DFT results

MACE-MPA-0 (machine-learned potential) run on AlMnSi (P4/nmm) (remark: without LO-TO splitting) finished: highest Γ-point phonon frequency = 334 1/cm
PET-MAD-S 1.6 (machine-learned potential) run on InAgSr3 (Cmcm) (remark: without LO-TO splitting) finished: highest Γ-point phonon frequency = 122 1/cm
GGA-PBEsol run on TcKO3 (P21/m) (remark: without LO-TO splitting) finished: highest Γ-point phonon frequency = 937 1/cm
PET-OMAD-S (machine-learned potential) run on Cu2CaSi (P63/mmc) (remark: without LO-TO splitting) finished: highest Γ-point phonon frequency = 349 1/cm
PET-OMat-S (machine-learned potential) run on In4CdP4Se (R3m) (remark: without LO-TO splitting) finished: highest Γ-point phonon frequency = 312 1/cm
PET-MAD-S 1.6 (machine-learned potential) run on La5PSb4 (I4/mmm) (remark: without LO-TO splitting) finished: highest Γ-point phonon frequency = 236 1/cm
MACE-MPA-0 (machine-learned potential) run on In2AgAuNi (P3m1) (remark: without LO-TO splitting) finished: highest Γ-point phonon frequency = 180 1/cm
GGA-PBEsol run on Fe2CoNi (R3m) (remark: without LO-TO splitting) finished: highest Γ-point phonon frequency = 320 1/cm
EAM (force field) run on MoW2Ta (Imm2) (remark: without LO-TO splitting) finished: highest Γ-point phonon frequency = 237 1/cm
MACE-MPA-0 (machine-learned potential) run on InNiPdY (F-43m) (remark: without LO-TO splitting) finished: highest Γ-point phonon frequency = 160 1/cm
PET-MAD-S 1.6 (machine-learned potential) run on Rb2PdF3Cl (Amm2) (remark: without LO-TO splitting) finished: highest Γ-point phonon frequency = 503 1/cm
GGA-PBEsol run on Pt2YBa (P4/mmm) (remark: without LO-TO splitting) finished: highest Γ-point phonon frequency = 178 1/cm
MACE-MPA-0 (machine-learned potential) run on Ni3Pt2Co (Cm) (remark: without LO-TO splitting) finished: highest Γ-point phonon frequency = 254 1/cm
EAM (force field) run on Cu2Ta (P6/mmm) (remark: without LO-TO splitting) finished: highest Γ-point phonon frequency = 247 1/cm
SevenNet-0 (machine-learned potential) run on Ni2WTiSi2 (P21/m) (remark: without LO-TO splitting) finished: highest Γ-point phonon frequency = 374 1/cm
PET-OMat-S (machine-learned potential) run on ScBi2S4Cl (C2/m) (remark: without LO-TO splitting) finished: highest Γ-point phonon frequency = 298 1/cm
GGA-PBEsol run on FrZnI3 (Cmc21) (remark: without LO-TO splitting) finished: highest Γ-point phonon frequency = 196 1/cm
GGA-PBEsol run on Ir2FeMg (Fm-3m) (remark: without LO-TO splitting) finished: highest Γ-point phonon frequency = 361 1/cm
PET-OMat-S (machine-learned potential) run on SrZnSb2 (I4/mmm) (remark: without LO-TO splitting) finished: highest Γ-point phonon frequency = 176 1/cm
GGA-PBEsol run on InAg3Ba (I4mm) (remark: without LO-TO splitting) finished: highest Γ-point phonon frequency = 154 1/cm
GGA-PBEsol run on NiCs2Cl5 (I4mm) (remark: without LO-TO splitting) finished: highest Γ-point phonon frequency = 358 1/cm
PET-OMat-S (machine-learned potential) run on Nb2Hf2C3 (C2/m) (remark: without LO-TO splitting) finished: highest Γ-point phonon frequency = 665 1/cm
GGA-PBEsol run on Ba3Se2Po (P-3m1) (remark: without LO-TO splitting) finished: highest Γ-point phonon frequency = 145 1/cm
GGA-PBEsol run on Hg2Cd2MgS5 (Imm2) (remark: without LO-TO splitting) finished: highest Γ-point phonon frequency = 348 1/cm
SevenNet-0 (machine-learned potential) run on AgPd2RhSc4 (R-3m) (remark: without LO-TO splitting) finished: highest Γ-point phonon frequency = 174 1/cm
MACE-MPA-0 (machine-learned potential) run on In2NbTa2Se6 (R32) (remark: without LO-TO splitting) finished: highest Γ-point phonon frequency = 253 1/cm
PET-OMAD-S (machine-learned potential) run on PtLa2Se (R-3m) (remark: without LO-TO splitting) finished: highest Γ-point phonon frequency = 142 1/cm
SevenNet-l3i5 (machine-learned potential) run on GaPd2Sr (P63/mmc) (remark: without LO-TO splitting) finished: highest Γ-point phonon frequency = 178 1/cm
GGA-PBEsol run on CrSnAgSe3 (Cmcm) (remark: without LO-TO splitting) finished: highest Γ-point phonon frequency = 265 1/cm
PET-OMat-S (machine-learned potential) run on NiCuLaGe2 (I-4m2) (remark: without LO-TO splitting) finished: highest Γ-point phonon frequency = 224 1/cm
GGA-PBEsol run on Al2Sc6O (Fm-3m) (remark: without LO-TO splitting) finished: highest Γ-point phonon frequency = 456 1/cm
Stillinger-Weber (force field) run on Hg3S2Te (Cc) (remark: without LO-TO splitting) finished: highest Γ-point phonon frequency = 341 1/cm